First-principles data

r2SCAN+rVV10 predicts that S substituting for Al at the coincidence interface of Al-terminated θ-CuAl2(001) with two sheets of graphene (one solute atom per 1.08 nm², matched at 3:20 surface cells, rotated by 15°, graphene strained by 3.5% and -0.4%) (remark: the same calculation in r2SCAN missed its lab check; an idealized interface, with no sites tried inside the graphene) has a Rice-Wang strengthening energy η per solute atom (η < 0 for embrittlement, solute on the graphene side after separation) of 4.26 eV and a change in the work of separation per area (solute on the graphene fracture surface) of 0.63 J/m².
GGA-PBEsol gives fcc Ag Σ9 (221)[11̄0] symmetrical tilt grain boundary with Ga impurity (0.76 nm² per solute atom) (remark: only its sign in r2SCAN was checked against measurements) an effect of solute on work of separation, per solute atom, Rice-Wang (positive = cohesion-enhancing, negative = embrittling), ground-state solute site on either fracture surface of 0.05 eV.
r2SCAN meta-GGA predicts that O impurity at the (112̄3) symmetric tilt boundary with [11̄00] tilt axis in hexagonal close-packed Ru (0.83 nm² per solute atom) (remark: only its sign was checked against measurements; the host has moments that may be an artifact) has an effect of solute on work of separation, per solute atom, Rice-Wang (positive = cohesion-enhancing, negative = embrittling), ground-state solute site on either fracture surface of -2.55 eV and a ΔW_sep per unit area with the solute on its preferred fracture surface, at the most stable site of -0.49 J/m2.
GGA-PBEsol predicts that ruthenium at the Σ17 (530)[001] symmetric tilt boundary of bcc Mo (0.87 nm² per solute atom) (remark: only its sign in r2SCAN was checked against measurements) has a free-surface minus interface segregation energy per solute atom (Rice-Wang, negative = embrittling), with the solute at its as-cleaved surface site of 0.17 eV.
GGA-PBEsol gives fcc Ir Σ9 (114)[11̄0] symmetrical tilt grain boundary with F impurity (1.25 nm² per solute atom) (remark: only its sign in r2SCAN was checked against measurements; the parted cell's thin grains changed as it relaxed) an effect of solute on work of separation, per solute atom, Rice-Wang (positive = cohesion-enhancing, negative = embrittling), ground-state solute site on either fracture surface of -3.36 eV.
RPBE predicts that interstitial H at the coincidence interface of B20 CoSi(001) with Ru(0001) (1 solute per 0.96 nm², 5:15 surface unit cell match, twist angle 11.6°, Ru strain 2.5% and -1.4%) (remark: the same calculation in r2SCAN missed its lab check; an idealized interface, with no sites tried inside the Ru; the interface was relaxed in a higher electronic state; the host has moments that may be an artifact; the conductor would break within itself first) has a Rice-Wang strengthening energy per solute atom (positive = strengthening, negative = embrittling), solute remaining on the CoSi surface of -0.36 eV.
RPBE gives Cl occupying a Ru site at the coincidence-site-lattice Σ7 (321)[1̄11] symmetric tilt boundary in CsCl-type RuAl (1.00 nm² per solute atom) (remark: not checked against measurements) a free-surface minus interface segregation energy per solute atom (Rice-Wang, negative = embrittling), with the solute at its as-cleaved surface site of -2.94 eV.
RPBE predicts that O_i at the (101) twin boundary in MnP-type NiSi (1.01 nm² per solute atom) (remark: not checked against measurements; the fracture surfaces are metastable) has an effect of solute on work of separation, per solute atom, Rice-Wang (positive = cohesion-enhancing, negative = embrittling), ground-state solute site on either fracture surface of -2.15 eV.
RPBE predicts that sigma-5 (210)[001] symmetric tilt grain boundary in fcc Cu with Sc impurity (0.86 nm² per solute atom) (remark: only its sign in r2SCAN was checked against measurements) has a free-surface minus interface segregation energy per solute atom (Rice-Wang, negative = embrittling), with the solute at its as-cleaved surface site of 0.43 eV.
RPBE gives interstitial O at the metastable form of the coincidence interface of Al-terminated θ-CuAl2(001) with N-terminated WC-type TaN(0001) (one solute atom per 1.08 nm², with TaN strained 0.1% and -3.7% to fit a 3:15 surface-cell match at 15° rotation) (remark: the same calculation in r2SCAN missed its lab check; an idealized interface, with no sites tried inside the TaN; the clean interface may be only metastable; a lower structure may exist; the fracture surfaces are metastable; the conductor would break within itself first) a Rice-Wang strengthening energy per solute atom (positive = strengthening, negative = embrittling), solute remaining on the CuAl₂ surface of 0.06 eV.
r2SCAN meta-GGA predicts that Si-doped Σ5 (210)[001] symmetric tilt grain boundary of bcc W (0.90 nm² per solute atom) (remark: only its sign was checked against measurements) has a free-surface minus interface segregation energy per solute atom (Rice-Wang, negative = embrittling), with the solute at its as-cleaved surface site of -0.51 eV and a solute-induced change in work of separation, without solute migration to a more stable surface site of -0.09 J/m2.
GGA-PBEsol predicts that Mn segregant at the N-terminated Ru(0001)/TiN(111) coincidence interface (one solute atom per 1.01 nm², with TiN strained 0.3% and 0.3% to fit a 16:13 surface-cell match at 13.9° rotation) (remark: the same calculation in r2SCAN missed its lab check; an idealized interface, with no sites tried inside the TiN) has a Rice-Wang change in work of separation per solute atom, solute on the Ru fracture surface (negative if embrittling) of 0.58 eV.
RPBE gives S substituting for Si at the coincidence interface of tetragonal MoSi2(110) with N-terminated wurtzite AlN(000-1) (one solute atom per 0.71 nm², with AlN strained -2.8% and -3.1% to fit a 4:9 surface-cell match at 0.1° rotation) (remark: the same calculation in r2SCAN missed its lab check; an idealized interface, with no sites tried inside the AlN; the conductor would break within itself first; the fracture surfaces are metastable) a Rice-Wang strengthening energy per solute atom (positive = strengthening, negative = embrittling), solute remaining on the MoSi₂ surface of -2.30 eV.
r2SCAN meta-GGA predicts that B at an interstitial site of the Σ5 (210)[001] symmetrical tilt boundary in CsCl-structured NiAl (0.73 nm² per solute atom) (remark: not checked against measurements; the host has moments that may be an artifact) has an effect of solute on work of separation, per solute atom, Rice-Wang (positive = cohesion-enhancing, negative = embrittling), ground-state solute site on either fracture surface of -0.18 eV, a ΔW_sep per unit area with the solute on its preferred fracture surface, at the most stable site of -0.04 J/m2 and a free-surface segregation energy ΔE_seg^FS in NiAl, relative to the solute on an interstitial bulk site, for the most stable site on either fracture surface (negative = segregation favored) of -3.45 eV.
GGA-PBEsol predicts that Bi impurity at the Σ7 (321)[1̄11] symmetric tilt grain boundary of face-centered cubic Al (1.19 nm² per solute atom) (remark: only its sign in r2SCAN was checked against measurements) has a free-surface minus interface segregation energy per solute atom (Rice-Wang, negative = embrittling), with the solute at its as-cleaved surface site of -0.54 eV.
RPBE gives the Cl-for-Si substitution at the CoSi₂(111)/3C-SiC(111) coincidence-lattice interface with Si/Si terminations (one solute atom per 1.10 nm², with SiC strained 1.5% and 1.5% to fit a 9:13 surface-cell match at 13.9° rotation) (remark: the same calculation in r2SCAN missed its lab check; an idealized interface, with no sites tried inside the SiC; includes a transfer of charge that parted faces wouldn't have) a Rice-Wang strengthening energy per solute atom (positive = strengthening, negative = embrittling), solute remaining on the SiC surface of -3.22 eV.
GGA-PBEsol predicts that Si-site Ru at the (131) twin boundary in the C54 phase of TiSi₂ (one solute per 0.73 nm² of boundary, lattice parameters ordered a < b < c) (remark: not checked against measurements) has an effect of solute on work of separation, per solute atom, Rice-Wang (positive = cohesion-enhancing, negative = embrittling), ground-state solute site on either fracture surface of 0.35 eV.
r2SCAN meta-GGA gives interstitial O at the coincidence interface of RuAl(110) with Ta-terminated WC-type TaN(0001) (one solute atom per 1.51 nm², matched at 6:10 surface cells, rotated by 24.7°, TaN strained by 1.6% and -0.5%) (remark: this method missed its lab check; an idealized interface, with no sites tried inside the TaN; its electronic state is unsure; the host has moments that may be an artifact; the conductor would break within itself first) a Rice-Wang strengthening energy per solute atom (positive = strengthening, negative = embrittling), solute remaining on the RuAl surface of -0.60 eV and a change in Griffith work of interfacial separation due to the solute, per unit area, solute on the RuAl free surface after cleavage of -0.06 J/m2.
GGA-PBEsol predicts that S at the Σ5 (001) twist grain boundary in fcc Rh (0.72 nm² per solute atom) (remark: only its sign in r2SCAN was checked against measurements) has an effect of solute on work of separation, per solute atom, Rice-Wang (positive = cohesion-enhancing, negative = embrittling), ground-state solute site on either fracture surface of -2.72 eV.
r2SCAN meta-GGA predicts that Ti on the Cu site at the (101)[010] symmetric tilt grain boundary in θ-CuAl₂ (0.92 nm² per solute atom) (remark: not checked against measurements; a lower structure of the clean boundary exists) has an effect of solute on work of separation, per solute atom, Rice-Wang (positive = cohesion-enhancing, negative = embrittling), ground-state solute site on either fracture surface of -0.17 eV, a ΔW_sep per unit area with the solute on its preferred fracture surface, at the most stable site of -0.03 J/m2 and a fracture-surface segregation energy, lowest over the sites of both surfaces, relative to substitutional solute in bulk CuAl₂ (negative = attractive) of -0.59 eV.
r2SCAN meta-GGA predicts that interstitial F at the coincidence interface of Si-terminated NiSi2(111) with Ti-terminated TiN(111) (one solute atom per 0.88 nm², matched at 7:12 surface cells, rotated by 10.9°, TiN strained by -2.8% and -2.8%) (remark: this method missed its lab check; an idealized interface, with no sites tried inside the TiN; the conductor would break within itself first) has a Rice-Wang strengthening energy per solute atom (positive = strengthening, negative = embrittling), solute remaining on the NiSi₂ surface of -1.55 eV and a change in Griffith work of interfacial separation due to the solute, per unit area, solute on the NiSi₂ free surface after cleavage of -0.28 J/m2.
r2SCAN meta-GGA predicts that Si at the coincidence interface of Cu(111) with Si-terminated 3C-SiC(111) (one solute atom per 0.72 nm², with SiC strained -1.4% and -1.4% to fit a 13:9 surface-cell match at 13.9° rotation) (remark: this method missed its lab check; an idealized interface, with no sites tried inside the SiC; the conductor would break within itself first; includes a transfer of charge that parted faces wouldn't have) has a Rice-Wang strengthening energy per solute atom (positive = strengthening, negative = embrittling), solute remaining on the SiC surface of -0.50 eV and a change in Griffith work of interfacial separation due to the solute, per unit area, solute on the SiC free surface after cleavage of -0.11 J/m2.
r2SCAN meta-GGA gives Ag segregated to the coincidence interface between Cu(111) and Ru(0001) (1 solute per 0.72 nm², 13:12 surface unit cell match, twist angle 16.1°, Ru strain -2.7% and -2.7%) (remark: this method missed its lab check; an idealized interface, with no sites tried inside the Ru; the conductor would break within itself first) a Rice-Wang change in work of separation per solute atom, solute on the Cu fracture surface (negative if embrittling) of -0.56 eV and a solute-induced change in work of separation, with the solute on the Cu side after fracture of -0.12 J/m2.
RPBE gives N at the coincidence interface of Ru(0001) with N-terminated WC-type TaN(0001) (one solute atom per 1.01 nm², with TaN strained 2.2% and 2.2% to fit a 16:13 surface-cell match at 13.9° rotation) (remark: the same calculation in r2SCAN missed its lab check; an idealized interface, with no sites tried inside the TaN; the fracture surfaces are metastable) a Rice-Wang strengthening energy per solute atom (positive = strengthening, negative = embrittling), solute remaining on the TaN surface of -0.21 eV.
GGA-PBEsol gives interstitial N at the coincidence interface of B20 CoSi(001) with O-terminated α-quartz SiO2(0001) (one solute atom per 1.54 nm², with SiO₂ strained 2.9% and 1.8% to fit a 8:7 surface-cell match at 0° rotation) (remark: the same calculation in r2SCAN missed its lab check; an idealized interface, with no sites tried inside the SiO2; the partner has distorted; the host has moments that may be an artifact; the interface was relaxed in a higher electronic state; the conductor would break within itself first; the fracture surfaces are metastable; the bare oxygen-rich face may have a lower form) a Rice-Wang strengthening energy per solute atom (positive = strengthening, negative = embrittling), solute remaining on the CoSi surface of -0.11 eV.
RPBE gives the Cl-decorated coherent Rh(111)/Ru(0001) interface (1 solute per 0.75 nm², 1:1 surface unit cell match, twist angle 0°, Ru strain -0.6% and -0.6%) (remark: the same calculation in r2SCAN missed its lab check; an idealized interface, with no sites tried inside the Ru; the conductor would break within itself first) a Rice-Wang change in work of separation per solute atom, solute on the Ru fracture surface (negative if embrittling) of -4.91 eV.
r2SCAN meta-GGA predicts that Si on the Ru site at the coincidence interface between RuAl(110) and Ti-terminated TiN(111) (one solute atom per 1.64 nm², with TiN strained 1.7% and -1.2% to fit a 13:21 surface-cell match at 11.3° rotation) (remark: this method missed its lab check; an idealized interface, with no sites tried inside the TiN; the conductor would break within itself first) has a Rice-Wang strengthening energy per solute atom (positive = strengthening, negative = embrittling), solute remaining on the RuAl surface of -1.10 eV and a change in Griffith work of interfacial separation due to the solute, per unit area, solute on the RuAl free surface after cleavage of -0.11 J/m2.
r2SCAN meta-GGA gives Al segregated to the coincidence interface between Cu(111) and Ti(0001) (1 solute per 0.66 nm², 4:3 surface unit cell match, twist angle 30°, Ti strain -0.6% and -0.6%) (remark: this method missed its lab check; an idealized interface, with no sites tried inside the Ti; the conductor would break within itself first) a Rice-Wang change in work of separation per solute atom, solute on the Cu fracture surface (negative if embrittling) of -0.16 eV and a solute-induced change in work of separation, with the solute on the Cu side after fracture of -0.04 J/m2.
RPBE predicts that interstitial F at the Σ5 (310)[001] symmetric tilt grain boundary in L12 Al₃Sc (1.06 nm² per solute atom) (remark: not checked against measurements) has an effect of solute on work of separation, per solute atom, Rice-Wang (positive = cohesion-enhancing, negative = embrittling), ground-state solute site on either fracture surface of -1.53 eV.
r2SCAN meta-GGA gives interstitial H at the (112)[1-10] symmetric tilt grain boundary in C11b MoSi2 (one solute atom per 0.82 nm²) (remark: not checked against measurements) a free-surface minus interface segregation energy per solute atom (Rice-Wang, negative = embrittling), with the solute at its as-cleaved surface site of -0.47 eV, a solute-induced change in work of separation, without solute migration to a more stable surface site of -0.09 J/m2 and a free surface segregation energy of an interstitial solute relative to bulk MoSi₂, solute left in place on cleaving (< 0 when bound) of -1.42 eV.
GGA-PBEsol predicts that O_i at the Al₃Sc(111)/TiN(111) CSL interface (N-terminated TiN) (one solute atom per 0.87 nm², with TiN strained -3.4% and -3.4% to fit a 1:4 surface-cell match at 0° rotation) (remark: the same calculation in r2SCAN missed its lab check; an idealized interface, with no sites tried inside the TiN; the fracture surfaces are metastable; the conductor would break within itself first) has a Rice-Wang strengthening energy per solute atom (positive = strengthening, negative = embrittling), solute remaining on the Al₃Sc surface of -0.71 eV.
RPBE gives interstitial O at the coincidence interface of tetragonal MoSi2(110) with Ti(0001) (1 solute per 0.71 nm², 4:9 surface unit cell match, twist angle 0.1°, Ti strain 2.8% and 2.5%) (remark: the same calculation in r2SCAN missed its lab check; an idealized interface, with no sites tried inside the Ti; the conductor would break within itself first) a Rice-Wang strengthening energy per solute atom (positive = strengthening, negative = embrittling), solute remaining on the MoSi₂ surface of 0.94 eV.